formula, symmetry, system, theory, remark, result, expt.
MgCd2S2Se, Cm, "neutral Mg vacancy, under -2.4% of biaxial strain in the (11-20) plane (on the ordered crystal's own axes), 24-atom cell", DFT-PBEsol, "doubtful: the moment doesn't fit the electron count, so bands are partly filled on this k-mesh", net spin magnetisation per cell 0.907 μB; maximum local spin moment 0.138 μB, -
rock-salt scandium nitride, "Fm-3m, cubic", "(001) surface plane, slab thickness = 15.8 Å", DFT-PBEsol, doubtful: it includes the strain energy of another functional's geometry, surface energy σ 1.38 J m-2, -
wurtzite aluminum arsenide, -, "(10-10) surface plane, slab thickness = 10.4 Å", GLLB-SC, -, "calculated direct gap Eg,dir 2.903 eV", "bulk AlAs (cubic, F-43m): smallest direct gap = 2.95 eV"
InBNSb, "P3m1, trigonal", "at a (0001) biaxial strain of -1.2%, indices referred to the ordered structure's axes", WC, -, electronic density of states near the Fermi level (within about 0.4 eV) 0.144 states/eV per atom, -